DFT results

HSE06 on r2SCAN geometries predicts that a Ga atom (bonded to 4 O; 3.58 Å from the defect) at an O vacancy (charge +2; the missing O was bonded to 1 In, 1 Ga and 1 Zn; nearest metals In at 2.1 Å, Ga at 2.4 Å, Zn at 2.7 Å, Ga at 3.6 Å and Ga at 3.7 Å) in melt-quenched amorphous InGaZnO₄ (quench rate 3 K/ps) (remark: such values missed their lab check; a learned potential made the glass; includes a lasting rearrangement of the glass; the sign means little, as η is near 1) has a nuclear quadrupole coupling constant C_Q of ⁷¹Ga of -17.8 MHz.

RPBE gives Mn/Os(0001) (single adatom) (remark: the same calculation in r2SCAN+rVV10 missed its lab check on barriers) an adatom migration barrier for hopping in the most favorable direction of 0.206 eV.

rev-vdW-DF2 predicts that Ni(Me-amd)2 adsorbed on Ni/Si-terminated NiSi(111) precovered with 3.9 CH3 per nm² (1.54 nm² cell, Me-amd: N,N'-dimethylacetamidinate) (remark: this method missed its lab check on clean surfaces; the layer rearranges into a higher form than its reference, and a lower one may exist) has a chemisorption or physisorption energy (negative if bound) of -3.19 eV and a weakening of adsorption relative to the clean surface (positive if weaker) of 1.69 eV.

HSE06 predicts that a manganese dopant on a gallium site adjacent to the fluorine interstitial (Mn_Ga–Fᵢ) in wurtzite GaN in P6₃mc (charge -1, spin 2, about Cs symmetry, nucleus: Ga with 4 N at 1.94 to 1.95 Å, 3.19 Å from the atom with the most spin, mean of 2 alike) (remark: the isotropic part lacks core polarization) has an isotropic hf interaction constant a of ⁶⁹Ga of 16.4 MHz and a b(⁶⁹Ga) (axial hf term, A∥ = a + 2b) of 1.04 MHz.

HISS + one-dimensional multiphonon theory with HSE06 coupling gives a copper dopant on an yttrium site (CuY) in cubic Y₂O₃ (6-fold O-coordinated Y site, mean distance 2.28 Å, total magnetic moment 2 μB for q = 0 and 1 μB for q = -1, metastable configuration for q = 0) (remark: the host also self-traps holes; from an extrapolated curve; near or past the s-wave limit, so it only shows fast capture; such values missed their lab check badly, and real capture can be far faster) a direct multiphonon-emission cross section for valence-band hole capture at 300 K, q = -1 of 1e-14 cm².

transition-state theory on HSE06//r2SCAN+rVV10 with r2SCAN+rVV10's prefactor gives an isolated Pt atom adsorbed on 1L-WS₂ at +1.5% biaxial strain (remark: the same calculation in r2SCAN+rVV10 missed its lab check on barriers) a single-path hopping rate in the most favourable direction at 25 °C of 3800 s⁻¹, a single-path hopping rate in the most favourable direction at 100 °C of 270000 s⁻¹, a single-path hopping rate in the most favourable direction at 250 °C of 3.4e+07 s⁻¹ and a single-path hopping rate in the most favourable direction at 400 °C of 4.9e+08 s⁻¹.

r2SCAN molecular dynamics gives one impact of a neutral 15 eV Ar atom on a-SiO₂ with surface Si–CH₃ groups (4.1 nm⁻²) (normal incidence, aimed at a point 0.1 Å from the middle of the widest gap between the top atoms, trajectory passing 1.83 Å from an O atom 1.7 Å below the top and 1.53 Å from an O atom 2.5 Å below the top, slab at 0 K, depth measured down from the host's highest atom, negative above it) (remark: the total energy wasn't well conserved; one trajectory, not a mean; a learned potential made the glass) a change in potential energy ΔU at t = 1.3 fs of -0.03 eV, a change in potential energy ΔU at t = 8.8 fs of 0.02 eV, a change in potential energy ΔU at t = 16.3 fs of 0.29 eV, a change in potential energy ΔU at t = 23.8 fs of 1.01 eV, a change in potential energy ΔU at t = 32.8 fs of 2.59 eV and a change in potential energy ΔU at t = 41.8 fs of 3.91 eV.

r2SCAN+rVV10 gives an N atom (in C12H29N3Ta; bonded to 2 C and Ta; N-C 1.47 to 1.48 Å, N-Ta 2.03 Å) of the adsorbed product of the step O-H* + Ta(NtBu)(NEt2)3 → O-Ta(NtBu)(NEt2)2* + HNEt2 on surface-hydroxylated m-ZrO₂(-111) (4.5 OH_br/nm²) (coverage 0.75 × 10¹⁴ cm⁻²) (remark: the product may have lower forms) a z coordinate relative to the highest non-hydrogen atom of the slab without adsorbate of 1.5 Å.

r2SCAN gives dissolved Bi in Ta2N in P-31m (rich limits set by the pure elements or spontaneous vacancies, ignoring other compounds) (remark: this method missed its lab check; this route is in doubt) an activation energy for Ta-vacancy-mediated diffusion at equilibrium under Ta-rich conditions, referenced to the most stable site of 5.32 eV and an activation energy for Ta-vacancy-mediated diffusion at equilibrium under N-rich conditions, referenced to the most stable site of 3.78 eV.

HSE06 on r2SCAN geometries gives the 36 Zn atoms in amorphous oxide of Ga and Zn in the atomic ratio 1:1 (quenched structure 7, no defects) (remark: such values missed their lab check; a learned potential made the glass) an avg. ⁶⁷Zn QCC magnitude (C_Q, all sites) of 22.6 MHz, an average absolute ⁶⁷Zn NQCC (C_Q) across the 30 sites bonded to 4 O atoms of 23.6 MHz and an average absolute ⁶⁷Zn NQCC (C_Q) across the 6 sites bonded to 5 O atoms of 18.0 MHz.

HSE06 + transition-state theory with a kT/h prefactor gives HfO₂/Si(001) interface with a nearby oxygen vacancy (2.7 Å into the amorphous HfO2 from interface 1, the upper (001) face of Si against HfO2, total charge +1, reaction: H in the O vacancy → the vacancy + H on a nearby anion) (remark: one path at one site in one model; not checked against measurements) a lg(kf/s⁻¹), ZPE-corrected, at 125 °C of -20.5, a lg(kf/s⁻¹), ZPE-corrected, at 400 °C of -6.6, a decadic logarithm of the ZPVE-corrected rate constant of the reverse reaction in s⁻¹ at 125 °C of 3.0 and a decadic logarithm of the ZPVE-corrected rate constant of the reverse reaction in s⁻¹ at 400 °C of 7.3.

r2SCAN+rVV10 gives CaTiO₃ (perovskite, 8 f.u.) with W-for-Ti substitution (×1) and Ca vacancy (×1) (most stable arrangement identified, P1 cell fully relaxed at 0 GPa) (remark: not checked against measurements) a VBM O fraction of 0.95, a fractional contribution of titanium to the conduction band edge of 0.61, a fractional contribution of tungsten to the conduction band edge of 0.29 and a fractional contribution of oxygen to the conduction band edge of 0.09.

r2SCAN+rVV10 predicts that the etch step (*Si)2SnCl2 + HCl(g) → (*Si)SnCl3 + *SiH (HCl breaking the Sn-Si back bond; once the site has reacted with 1 Cl2; Sn in place of the reacting Si atom) on chlorine-passivated Si(100)-2×1 surface with one chlorine atom on each dimer atom (1.18 nm² slab model) (remark: includes the strain of a crowded layer; its k-points omit Γ, so the gap may be too wide) has a vacuum-aligned HOMO level of the starting slab of -6.19 eV and a slab conduction band minimum (CBM) including surface states, relative to vacuum, before reaction of -4.85 eV.

ωB97M-V/C-PCM//B3LYP-D4 predicts that the aqueous-phase reaction of OH⁻ with SiF₃-SiH(SiH₃)₂ (Si cluster model) that breaks the Si-Si bond (associative attack at 1 molar etchant, with 3 more water molecules included explicitly) (remark: this method missed its lab check; the change with temperature is unreliable) has a base-10 logarithm of the per-bond Eyring rate in s⁻¹ at 80 °C and an etchant concentration of 1 mol L⁻¹ of 4.6.

HSE06 gives an oxygen dopant on an arsenic site adjacent to the hydrogen interstitial (O_As–Hᵢ) in zinc blende GaAs in F-43m (charge +1, spin 1/2, about Cs symmetry, nucleus: Ga with 4 As at 2.45 Å, 3.93 Å from the atom with the most spin, mean of 2 alike) (remark: this charge is never the stable one; the isotropic part lacks core polarization) an isotropic hf interaction constant a of ⁶⁹Ga of 78.2 MHz and a b(⁶⁹Ga) (axial hf term, A∥ = a + 2b) of 5.67 MHz.

DD-RSH-CAM predicts that a silver dopant on an aluminum site (AgAl) in rhombohedral LaAlO₃ has a zero-phonon line energy E_ZPL for capture of an electron by the defect with charge 0 of 3.60 eV, a structural relaxation energy after a defect of charge 0 captures an electron of 1.19 eV, a mean phonon energy of the q → q − 1 electron-capture transition with q = 0 of 82 meV, a lower bound on the electron–phonon coupling strength (Huang–Rhys S) for electron capture at defect charge 0 of 14.5, a classical CC-diagram barrier to nonradiative electron trapping by a defect of charge 0 of 1.23 eV and a free-to-bound emission peak (radiative electron capture, initial q = 0) of 2.41 eV.

HSE06 at r2SCAN's lattice gives the aluminum self-interstitial (Alᵢ) in w-AlN (charge +3, Cs symmetry, local vibrational mode: the highest of 2, mostly of atoms other than the defect's Al) (remark: may lie within the host's longitudinal optical band) a ν_harm of 923 cm-1.

transition-state theory with Eckart tunneling on PW6B95-D3(BJ)//ωB97X-D3(BJ) gives the gas-phase oxidative addition of CH₃CH₂I to RhCl₃ to form Rh(C₂H₅)Cl₃I (remark: the same calculation in ωB97M-V missed its lab check on rates; a ground state's spin is unsure; needs a change of spin, so may be far slower; another path, which needs no crossing of spins, may set the rate; may be far slower at low pressure; backside and radical paths weren't searched) a log10 of the triplet-channel high-pressure limiting rate coefficient in cm³ molecule⁻¹ s⁻¹ at 100 °C of -16.6, a log10 of the triplet-channel high-pressure limiting rate coefficient in cm³ molecule⁻¹ s⁻¹ at 200 °C of -16.1, a log10 of the triplet-channel high-pressure limiting rate coefficient in cm³ molecule⁻¹ s⁻¹ at 300 °C of -15.7 and a log10 of the triplet-channel high-pressure limiting rate coefficient in cm³ molecule⁻¹ s⁻¹ at 400 °C of -15.4.

LAK on r2SCAN geometries predicts that an In atom (bonded to 5 O; 3.37 Å from the defect) at interstitial H (charge -1; as H on metal; nearest metals Zn at 1.6 Å, In at 2.1 Å, In at 2.6 Å, In at 3.0 Å and In at 3.4 Å) in amorphous indium gallium zinc oxide with an atomic ratio of In:Ga:Zn = 2:1:2 (remark: such values missed their lab check, which had only other elements; a learned potential made the glass; usually not the lowest form at this charge) has a ¹¹⁵In quadrupolar coupling constant C_Q of 124 MHz.

RPBE//rev-vdW-DF2 predicts that the reaction SiH3N(CH3)2* → N(CH3)2* + SiH3* on Si-terminated TaSi2(10-12) precovered with 6.5 I per nm² (1.53 nm² cell) (remark: the surface itself rearranges; an adsorbed state may be short-lived; it may split as it lands; the layer rearranges into a higher form than its reference, and a lower one may exist; the search may have missed a lower arrangement of the layer; the reactant is unbound in this method, so this means little) has an Ea from the adsorbed reactant of 4.19 eV.

r2SCAN+rVV10 predicts that a free-standing (001) film of 6 cation layers cut from monoclinic (P21/c) Hf0.5Zr0.5O2 (Hf and Zr in alternate planes, 2×1 cell, bare, doped with 2 La for Hf and 1 O vacancy per 53 Å² cell, dopants in the middle layers) (remark: not checked against measurements; its sign can depend on which middle layer the dopants took) has a change in vacuum level difference upon doping (initially higher-E_vac face minus initially lower-E_vac face) of -0.24 eV.

rev-vdW-DF2 predicts that the band of the C-H stretch of CH bonded to two C, Mo and Pt (mixed with the C-H stretch of CH bonded to two C and three Mo; one mode per cell) at the reacting site after the step Pt(MeCp)Me3 → Pt(MeCp)Me2* + Me* on Mo(110) (clean) (A_cell = 1.1 nm²) (remark: such values missed their lab check in r2SCAN+rVV10; other bonds also changed, which the equation doesn't show; the product may have lower forms) has a ν̃_harm of 2923 cm-1.

optB88-vdW//rev-vdW-DF2 predicts that AlH(CH3)2 adsorbed on Al-terminated Al3Ti(110) precovered with 3.6 N(CH3)2 per nm² (1.4 nm² cell) (remark: the same calculation in rev-vdW-DF2 missed its lab check on clean surfaces; the layer rearranges into a higher form than its reference, and a lower one may exist; an adsorbed state may be short-lived; it may split as it lands; it binds differently on the clean surface) has a weakening of adsorption relative to the clean surface (positive if weaker) of 0.18 eV.

r2SCAN gives Si at the Σ5 CSL twist boundary on the (001) plane of fcc Ir (number of solute atoms per unit GB area = 1.35 nm⁻²) (remark: this method missed its lab check) a ΔE_seg of the lowest-energy segregation site vs. the most stable bulk Ir site (negative = favourable) of -0.76 eV.

rev-vdW-DF2 predicts that the reaction CH3CH2CHC* → CH3CHCHC* + H* on Al/Cu-terminated θ-CuAl2(101) (remark: not checked against measurements) has a reaction energy with each species adsorbed separately of 0.30 eV.

RPBE//rev-vdW-DF2 predicts that cleavage of CH₂CC* into CHCC* + H* on a D0₂₃ ZrAl₃(110) slab terminated by Al (remark: not checked against measurements) has a reaction energy with each species adsorbed separately of 0.11 eV.

rev-vdW-DF2//r2SCAN+rVV10 predicts that the ligand transfer F* + BBr3 → Br* + BFBr2, which hands Br to a top Al atom (originally bonded to 6 F) on α-AlF₃(01-12), six-coordinated site (A = 1.92 nm² per surface cell) (remark: not checked against measurements) has an adsorption energy of the reactant in the initial state, negative when bound of -0.84 eV, an overall reaction energy, separated reactants to separated products of -0.26 eV, an E(adsorbed products) − E(separated reactants) of -1.05 eV and an energy to desorb the gaseous product of 0.80 eV.

r2SCAN+rVV10 predicts that the reaction 1/2 H2(g) → H(surface) on initially bare bixbyite In2O3(111), after adsorbing 20.3 H per nm² (1.78 nm² cell) (remark: not checked against measurements; a rebuilt layer, which a real surface needn't reach; electrons probably enter the slab's conduction band, so it's sensitive to the cell and method) has an incremental reaction energy, averaged from 13.5 per nm² up to this coverage of 0.16 eV.

optB86b-vdW gives ML MoS₂ atop polar ML CuInP₂S₆ (2×2/1×1 interface, polar sheet strained to commensurability, its P toward MoS₂, Cu-side contact) (remark: not checked against measurements; this method probably binds layers somewhat too strongly) an interlayer binding energy Eb of 21.00 meV Å⁻².

rev-vdW-DF2 predicts that an ordered monolayer of the phosphonic acid C8H19O3P (R-PO(OH)2 → RPO3* + H2, R = octyl) on bare Ni(111) (remark: this kind of calculation missed its lab check) has a most stable coverage by energy per molecule (among 3.21, 3.85 and 4.81) of 3.21 molecules/nm².

HSE06 on r2SCAN geometries gives an O atom (neighbours In at 2.15 Å (which has 6 O), In at 2.17 Å (5 O), In at 2.28 Å (6 O), In at 2.37 Å (5 O); 2.5 Å from the defect) at an O vacancy (charge +2; the missing O was bonded to 3 In; nearest metals In at 2.3 Å, In at 2.7 Å, In at 2.8 Å, Zn at 2.9 Å and Zn at 3.0 Å) in amorphous In-Zn oxide (In:Zn = 2:1) (remark: such values missed their lab check; a learned potential made the glass; includes a lasting rearrangement of the glass) a nuclear quadrupole coupling constant C_Q of ¹⁷O of 3.44 MHz and a η (EFG) of 0.76.

PBEsol on HSE06 geometries predicts that a Si dangling bond (backed by one Ge, one O and one Si) with added F (charge 0; 0.2 Å into the amorphous SiO2 from the Si0.5Ge0.5/SiO2 interface at the channel's lower face; nearest its centre are F at 0.8 Å, Si at 0.8 Å and O at 2.0 Å) in a stack of HfO2/SiO2 on Si0.5Ge0.5(001) strained to Si (remark: atoms' shifts narrowly missed their lab check; one small model of the interface; the alloy is an ordered stand-in) has a defect-induced initial-state Si 2p core-level shift for one atom 0.8 Å from the defect center of 0.62 eV, a defect-induced initial-state O 1s core-level shift for one atom 2.0 Å from the defect center of 0.10 eV, a defect-induced initial-state Si 2p core-level shift for one atom 2.7 Å from the defect center of 0.02 eV, a defect-induced initial-state Ge 2p core-level shift for one atom 2.8 Å from the defect center of 0.02 eV, a defect-induced initial-state Si 2p core-level shift for one atom 3.6 Å from the defect center of 0.05 eV and a defect-induced initial-state O 1s core-level shift for one atom 3.7 Å from the defect center of -0.07 eV.